Calculated properties

rev-vdW-DF2 gives a nanosheet of rhombohedral GeSb₂Te₄ in R3m, #160 (1 ML) (remark: doubtful) a valence band maximum below the vacuum level of 5.31 eV.

RPBE gives the (110) facet of tetragonal LiCuO in I4/mmm, #139 (film 6.0 angstroms in thickness) (remark: doubtful: it includes the strain energy of another functional's geometry) a surface energy per unit area of 0.32 J/m^2.